Crystal  Space group  System  Method  Remark  Result  measured
Au2SnBi  Pmmn  -  PET-OMAD-S (machine-learned potential)  -  formation enthalpy -0.13 eV per atom  -
TaCoSi  F$\bar{4}$3m  point defect Mo$_\text{Ta}$, 1 in 8  HSE  doubtful: it includes the strain energy of another functional's geometry  substitution energy 1.92 eV  -
MgCu$_2$Zn$_4$  R$\bar{3}$m  -  BEEF-vdW  -  density of states within about 0.2 eV of the Fermi energy 0.193 states/eV per atom  -
V$_4$Pd  Fmmm  -  HSE  -  theoretical energy gap 0.00 eV  -
Sr$_5$Pb$_3$F  Fmmm  -  LDA  -  density of states within about 0.4 eV of the Fermi energy 0.589 states/eV per atom  -
Co5IrCu2Al6  Pm  -  MACE-MPA-0 (machine-learned potential)  -  energy of mixing ΔE$_{mix}$ (reference states: Co$_3$CuAl$_3$ and Ir$_3$CuAl$_3$, both in space group R3m) -12.00 meV per atom  -
wurtzite InBi  -  (11$\bar{2}$0) surface plane, 9.5 Å film  r²SCAN  -  valence band maximum below the vacuum level 4.51 eV  -
NaBi$_3$O$_4$Br$_2$  Amm2  (1 1 0) surface plane, 5.9 Å film  r2SCAN+D4  -  E$_{vac}$ − E$_{CBM}$ 2.50 eV  -
CoPd$_2$CuO  P4/mmm  -  SevenNet-0 (machine-learned potential)  doubtful: the cell and its end members may not have kept one structure  energy of mixing ΔE$_{mix}$ (reference states: Pd$_3$CuO and Co$_3$CuO, both in space group Pm$\bar{3}$m) -143.4 meV per atom  -
Hf5Zn  P4/mmm  neutral Hf interstitial, 24-atom cell  HSE  -  density of states within about 0.4 eV of the Fermi energy 0.848 states/eV per atom  -
Hg2Zn4SeTe5  P3m1  neutral Zn-on-Hg antisite (next to 3 Se and 1 Te), 48-atom cell, from the pure elements  LDA  doubtful: it includes the strain energy of another functional's geometry  ΔE$_f$ -0.41 eV  -
Fr$_5$PtPoO$_2$  P4/mmm  neutral point defect V$_\text{Pt}$, 36-atom cell, from the pure elements  GGA-PBEsol  -  ΔE$_f$ 1.27 eV  -
high-pressure delta-V$_2$O$_5$  -  point defect Pt$_\text{V}$, 25% Pt  GGA-PBEsol  -  theoretical largest E$_g$ near the Fermi energy 0.883 eV; theoretical highest occupied to lowest unoccupied eigenvalue gap 0.000 eV  undoped V2O5 (Pmmn): band gap = 2.2 eV
GaSe  -  neutral point defect V$_\text{Ga}$ in a sheet, 36-atom cell, Ga-rich  GGA-PBEsol  -  ΔE$_f$ 2.76 eV  -
C15 LaFe$_2$  Fd$\bar{3}$m  neutral point defect V$_\text{Fe}$, 24-atom cell  PBEsol+DMFT  -  largest paramagnetic-state d-shell local moment at long times 1.839 μ_B; largest instantaneous d-shell magnetic moment 2.410 μ_B  -
AgCu9  P4/mmm  (101) surface, 10.2 Å film  GGA-PBEsol  -  E$_{vac}$ − E$_F$ 4.56 eV  -
Mg$_5$AgIn$_4$  P4/mmm  neutral point defect V$_\text{Ag}$, 40-atom cell, from the pure elements  LDA  doubtful: it includes the strain energy of another functional's geometry  ΔE$_f$ 0.74 eV  -
ZrZn3  P63/mmc  (0001) surface, 6.5 Å film  r2SCAN+SOC  -  specific surface energy 1.59 J m-2  -
Y$_2$ScRh$_3$  -  (010)-oriented film, about 14 Å thick ({110} on the underlying cubic axes), with Ir for the outermost Rh  HISS+SOC  -  density of states within about 0.2 eV of the Fermi energy 0.412 states/eV per atom  -
SrRu$_2$O$_6$  P$\bar{3}$1m  -  mBEEF  -  theoretical highest occupied to lowest unoccupied eigenvalue gap 0.000 eV  -
Ni$_7$Zn  Fm$\bar{3}$m  neutral point defect O$_\text{i}$, 32-atom cell  PBEsol+DMFT  -  largest paramagnetic-state d-shell local moment at long times 0.267 μ_B; largest instantaneous d-shell magnetic moment 1.036 μ_B  -
Pd$_8$SbSe$_2$  C2/m  (1 0 0) surface plane, 13.9 Å film  r2SCAN+SOC  -  E$_{vac}$ − E$_F$ 4.75 eV  -
MgSnP  R-3m  -  r²SCAN  -  formation enthalpy -0.38 eV per atom  -
Ca$_2$RuZn$_6$  P$\bar{3}$m1  (0001) surface plane, 17.4 Å film  PET-OMAD-S (machine-learned potential)  -  specific surface energy 0.86 J m-2  -
HfRh2Zn  P4/mmm  neutral Hf vacancy, 32-atom cell  r²SCAN  -  average outward displacement of the defect's nearest neighbors -0.033 Å; largest displacement of a host atom 0.072 Å  -
WRu$_5$  P$\bar{6}$2m  -  HSE  doubtful: it includes the strain energy of another functional's geometry  formation enthalpy -0.05 eV per atom  -
In$_3$GaSe$_4$  Pmm2  point defect Sn$_\text{Ga}$, 1 in 4  MACE-MPA-0+D3(BJ) (machine-learned potential)  -  substitution energy 0.49 eV  -
tetragonal FeSi$_2$  -  point defect Ni$_\text{Si}$, 1 in 16  LDA  -  density of states within about 0.4 eV of the Fermi energy 0.410 states/eV per atom  -
BaZn3P3  Pm-3n  neutral P-on-Zn antisite, 28-atom cell, from the pure elements  HSE  doubtful: it includes the strain energy of another functional's geometry  ΔE$_f$ -0.02 eV  -
WTi$_2$O$_6$  -  (10$\bar{1}$0)-oriented film, about 13 Å thick (on the ordered crystal's own axes), with V for the outermost Ti  r²SCAN  -  net magnetic moment μ 0.30 μ_B/atom  -
BaSrZn$_2$SiSn  P3m1  -  MACE-MPA-0 (machine-learned potential)  -  atomic volume 28.2 A^3/atom  -
PdNi  P3m1  (11$\bar{2}$0) surface plane, 7.9 Å film  HISS  doubtful: it includes the strain energy of another functional's geometry  specific surface energy 1.45 J m-2  -